Simulation summary

At the DFT-PBE level, δ-MoN [P6_3mc] (biaxially strained by -3.6% in the (0001) plane) shows a length of lattice vector a of 5.543 angstrom, a lattice parameter c of 5.795 angstrom, a theoretical density of 9.473 g/cm^3, a mean NN distance of 2.134 angstrom, a shortest N–X distance (X in the first shell) of 2.121 angstrom and a longest N–X distance (X = first-shell neighbor) of 2.199 angstrom. Experiment gives unstrained MoN (hexagonal) a density of 9.2 g/cm³ (298 K). Experiment gives unstrained MoN (hexagonal, N superlattice, P63mc) a = 5.725, c = 5.608 Å. According to PBE+U, LaV4Ag3O12 [C2/m] has a calculated band gap on the k-point mesh, which may exceed the true gap (0 if below 0.1 eV) of 0.00 eV. At the rev-vdW-DF2 level, BrF3 [Cmc21] (+1% uniaxial strain along [001]) shows a directionally averaged hole effective mass (harmonic mean) of 1.839 m_e, a strain energy of 0.180 meV/atom and a uniaxial stress (tension positive) of 0.245 GPa. According to DFT-PBEsol, Ge4S2SeTe [Cm] (uniaxial strain ∥ [001]: -1.5%) has a strain energy of 1.011 meV/atom and a uniaxial stress (tension positive) of -0.973 GPa. At the DFT (LDA) level, MnTe [P6_3/mmc] shows a ⟨v_F⟩ of 3.288 10⁵ m/s and a maximum local spin moment of 4.172 Bohr magnetons. In experiments on it, the ordered moment is 5 μB (NiAs type, for Mn). According to DFT-PBEsol, Fe3Ge [Pm-3m] (-1.5% uniaxial strain along [110]) has a net magnetic moment μ of 1.56 μB/atom. In experiments on unstrained Fe3Ge (cubic L1_2 (ε1), Pm-3m), the saturation moment per atom is 1.65 μB (0 K). According to DFT-HSE06, a freestanding sheet of WS2 (ε_biax = +1.5% in plane) has a calculated direct band gap of 2.232 eV. According to DFT-PBE, SnZnTeSe [R3m] has a lowest ω_opt(Γ) (< 0 if imaginary) of 23.98 1/cm.